With HISS, we obtain for an interstitial rhodium atom in wurtzite GaN (P63mc, No. 186) (net spin 1 μB at charge 0 and 0 μB at charge -1, in a metastable form at charge 0) (remark: such values missed their lab check) a relaxation energy (charge 0, from the geometry of charge -1) of 0.64 eV, a Huang Rhys factor (charge 0, from the geometry of charge -1) of 30, an effective phonon energy (charge 0, along the 0/-1 configuration coordinate) of 17 meV, a relaxation energy (charge -1, from the geometry of charge 0) of 0.88 eV, a Huang Rhys factor (charge -1, from the geometry of charge 0) of 40 and an effective phonon energy (charge -1, along the 0/-1 configuration coordinate) of 19 meV.

Calculations on the etch step (*Si)3SiH + H2O(g) → (*Si)3Si(OH) + H2(g) (H2O replacing H) on Si(111) with one H on each top Si atom (1.15 nm² cell) with rev-vdW-DF2//r²SCAN+rVV10 (remark: not checked against measurements) yield an adsorption energy before reaction (negative if bound) of -0.10 eV, a reaction energy (from the separated reactants to the separated products) of -0.59 eV, a reaction energy (from the separated reactants to the adsorbed products, before desorption) of -0.63 eV and a desorption energy of the gaseous product of 0.05 eV.

Calculations on an In atom (bonded to 6 O at 2.03 to 2.38 Å) in non-crystalline In-Ga oxide of metal composition In:Ga = 3:1 (defect-free, quenched sample 3) with r²SCAN (remark: such values missed their lab check, which had only other elements; a learned potential made the glass) yield a quadrupole coupling C_Q of ¹¹⁵In of -199 MHz and a field-gradient asymmetry η of 0.78.

Calculations on free-standing monolayer h-BN with r²SCAN+rVV10 (remark: such values missed their lab check) yield a valence band maximum relative to the vacuum level of -6.04 eV.

Calculations on La11Ni4In9 (Cmmm, No. 65) (r2SCAN structure, axes c < a < b) with HSE06 yield a ballistic conductance per area (across the (001) plane) of 0.331 ×10¹⁵ S/m², a ballistic conductance per area (across the (100) plane) of 0.129 ×10¹⁵ S/m², a ballistic conductance per area (across the (010) plane) of 0.143 ×10¹⁵ S/m², a ballistic conductance per area (across the (110) plane) of 0.138 ×10¹⁵ S/m², a ballistic conductance per area (across the (101) plane) of 0.324 ×10¹⁵ S/m² and a ballistic conductance per area (across the (011) plane) of 0.329 ×10¹⁵ S/m².

Calculations on a periodic (001) heterostructure of rutile-structured TiO2 and SiO2 (5 and 1 cation planes in turn, stress-free, space group C2/m) with r²SCAN+rVV10 (remark: not checked against measurements) yield a share of O in the valence band edge of 0.97, a share of Ti in the conduction band edge of 0.91 and a share of O in the conduction band edge of 0.08.

Calculations on the reaction Ru(EtCp)2 → C14H17Ru* + H* (by C-H scission; Ru(EtCp)2 = bis(ethylcyclopentadienyl)ruthenium) at a full inhibitor layer of trimethoxy(propyl)silane (bound by Si(nPr)(OMe)3 → SiC5H13O2* + CH2O* + ½ H2; 2.0 per nm²) on W (110), bare (1.48 nm² cell, gas at 10 Pa) with transition-state theory on rev-vdW-DF2//r²SCAN+rVV10 (remark: not checked against measurements; assumes that the H is carried off; the inhibitors move aside, over an unknown barrier; with estimated vibrations) yield a log10 of the net rate per site in s⁻¹, ignoring competing reactions (150 °C) of -4.9, a log10 of the net rate per site in s⁻¹, ignoring competing reactions (250 °C) of -4.3 and a log10 of the net rate per site in s⁻¹, ignoring competing reactions (350 °C) of -3.9.

With r²SCAN+rVV10, we obtain for fluorinated monoclinic HfO2(001), with 7.6 bridging F per nm² (remark: one of several forms of this termination; the surface is metastable, as it has a lower form; a thin slab's edges, which may be those of its other face) a valence band maximum relative to the vacuum level of -8.08 eV and a conduction band minimum relative to the vacuum level of -3.29 eV.

With PBEsol, we obtain for the band of the bend of CH bonded to two C and Ru (mixed with the C-C stretch of CH bonded to two C and Ru; the 2nd highest in wavenumber of 7 such; one mode per cell) at the reacting site after the step aniline → NHPh* + H* (aniline dissociates at a bond to H) on Ru(0001) with no preadsorbed species (1.0 nm² cell) (remark: not checked against measurements; the product may have lower forms) an infrared intensity (per cell, field normal to the surface) of 0.1 km/mol.

With r²SCAN, we obtain for the N primary knock-on atom (PKA) in Si3N4 (β-Si3N4 structure, off the threefold axes, bonded to 3 Si, 182-atom cell at 0 K, kicked along [0.21 -0.78 0.57 1], 27° from pointing at a bonded neighbour, on a line that passes 0.8 Å from the Si atom 1.5 Å ahead, one trajectory after a recoil of 24.8 eV) (remark: not checked against measurements) an energy stored in the relaxed damage of 9.93 eV.

With r²SCAN on HSE06 geometries, we obtain for silicon incorporated on the gallium sublattice paired with interstitial oxygen in InGaZnO4 (P2/m, No. 10) (Ga and Zn ordered in rows, charge 0, spin 1/2, about C1 symmetry, nucleus: In with 6 O at 2.14 to 2.26 Å, 3.59 Å from the atom with the most spin) (remark: this charge is never the stable one; the sign means little, as η is near 1) a quadrupole coupling eQVzz/h of ¹¹⁵In of -166 MHz.

With ωB97M-V/SMD//B3LYP-D4, we obtain for the second transition state in the aqueous oxidation of the Si-Si bond of Si(GeH3)2(OH)-SiH3 (a cluster model of SiGe) by HO2⁻ (3 further explicit waters, etchant at 1 mol/L, multistep oxidation; at this point: Si-O forms, Si-Si breaks, O-O breaks and 2 H transfers) a Si-Si Wiberg bond order (bond to the leaving group) of 0.73, an intrinsic atomic orbital charge on the central Si of 0.88 e and an intrinsic atomic orbital charge on the leaving Si of 0.33 e.

With r²SCAN, we obtain for an In atom (neighbours O at 2.09, 2.15, 2.55 and 2.64 Å; nearest metal In at 3.14 Å; 2.6 Å from the defect) with the most spin in its sphere at an O vacancy holding one H (charge 0; as H on metal; the missing O was bonded to 1 In and 2 Zn; nearest metals Zn at 1.8 Å, Zn at 1.8 Å, In at 2.6 Å, Ga at 3.3 Å and Ga at 3.7 Å) in amorphous indium gallium zinc oxide with an atomic ratio of In:Ga:Zn = 1:2:1 (remark: not checked against measurements; a learned potential made the glass; this method's Ga and In couplings were 30 to 70% too small in two measured radicals; the isotropic part lacks core polarization; this form is never the stable one in HSE06) an isotropic ¹¹⁵In hyperfine coupling of 8107 MHz, a principal ¹¹⁵In hyperfine value (smallest in size) of 8035 MHz, a principal ¹¹⁵In hyperfine value (middle in size) of 8041 MHz and a principal ¹¹⁵In hyperfine value (largest in size) of 8246 MHz.

Calculations on the gas-phase reaction WCl5(NEtMe) → WCl5 + NEtMe with ωB97M-V//PBE0-D3(BJ) (remark: not checked against measurements; unsure, as CCSD(T) disagrees; spin-orbit coupling is treated only roughly) yield a bond dissociation enthalpy at 298 K of 182.1 kJ/mol, a Gibbs energy of reaction at 298 K and 1 bar of 123 kJ/mol, a Gibbs energy of reaction at 500 K and 1 bar of 83 kJ/mol and a Gibbs energy of reaction at 700 K and 1 bar of 45 kJ/mol.

Calculations on a 6-atom Ti cluster on graphene (unreacted with the surface) with r²SCAN+rVV10 (remark: this method missed its lab check) yield an energy of the heaped or upright form less the flat-lying form of -0.93 eV.

Calculations on the gas-phase dissociative ionization e⁻ + Si(tBu)Cl2 → SiCl2 + tBu⁺ + 2 e⁻ with PBE0-D3(BJ)//ωB97X-D3(BJ) (remark: not checked against measurements) yield a thermochemical threshold energy at 0 K of 8.49 eV.

With RPBE + defect scattering theory, we obtain for an iridium antisite on the aluminum site in Al3Ir (P63/mmc, No. 194) (the 2b Al site) (remark: not checked against measurements; the lattice has imaginary phonons in one or more functionals) a residual resistivity in the dilute limit (averaged over directions) of 96.2 μΩ cm per at.%.

Calculations on the aqueous reaction of HF2⁻ and NH4⁺ with Si(OH)3-NHSiH3 (a model cluster for Si3N4) that breaks the Si–N bond (3 further explicit waters, etchant at 1 mol/L, its parts already together, associative path) with ωB97M-V/C-PCM//B3LYP-D4 (remark: this method missed its lab check; the change with temperature is unreliable; ωB97M-V's Si-N barriers are far below those from measured etch rates) yield a log10 of the Eyring rate per bond in s⁻¹ (80 °C, 1 mol/L of preassociated etchant) of 3.3.

With HSE06-D3//r²SCAN+rVV10, we obtain for MeOH adsorbed on fluorinated β-Ga2O3(010), with 2.9 terminal F and 8.7 bridging F per nm² (coverage 0.73 per nm², intact) (remark: not checked against measurements; the surface is metastable, as it has a lower form) an adsorption energy (negative if bound) of -1.70 eV.

With LAK on r²SCAN geometries, we obtain for 4H-SiC (space group P6₃mc) in which Bi replaces 6.25% of the C atoms (3.0×10²¹ cm⁻³) (periodic array of neutral dopants, site beside 4 Si (hexagonal), at the undoped r2SCAN lattice, site symmetry 3m, no spin-orbit coupling) (remark: not checked against measurements; another form is close in energy, and other methods may prefer it; one dopant per cell can't show mixed charge states) a number of free carriers per dopant in the host's bands of 0.00.

Calculations on the reaction [C4H8O]H* + Hf(NMe2)4 → [C4H8O]Hf(NMe2)3* + HNMe2 (Hf(NMe2)4 = tetrakis(dimethylamido)hafnium) at a full inhibitor layer of butanal (bound by butanal + H* → C4H9O*; 3.0 per nm²), less one molecule per cell, on hydroxylated m-ZrO2(-111) with 4.5 bridging OH/nm² (1.33 nm² cell) with HSE06-D3(BJ)//r²SCAN+rVV10 (remark: not checked against measurements) yield a reaction energy (from the separated reactants to the adsorbed products) of -1.64 eV.

Calculations on the gas-phase dissociative ionization e⁻ + CH3Br → CH2Br⁺ + H + 2 e⁻ with PBE0-D3(BJ)//ωB97X-D3(BJ) yield a thermochemical threshold energy at 0 K of 12.83 eV.

Calculations on a single O-for-Si substitution 2.8 Å deep in the Si/Ti-terminated C54-TiSi2(131) slab (axes a < b < c, O relaxes off the site) with rev-vdW-DF2 (remark: this method missed its lab check on pure metals) yield a substitution energy (O taken from gaseous H2O minus H2, Si returned to solid Si) of 1.32 eV and a segregation energy (from the like site 4.6 Å deep, negative if this site is favored) of -0.38 eV.

With scalar-relativistic LDA, we obtain for an isolated pair of neutral B and Xe atoms (lowest electronic state found, relative to the separate atoms) (remark: not checked against measurements) an interaction energy (1 Å apart) of 65.44 eV, an interaction energy (1.1 Å apart) of 44.47 eV, an interaction energy (1.2 Å apart) of 29.76 eV, an interaction energy (1.3 Å apart) of 19.79 eV, an interaction energy (1.4 Å apart) of 13.11 eV and an interaction energy (1.5 Å apart) of 8.672 eV.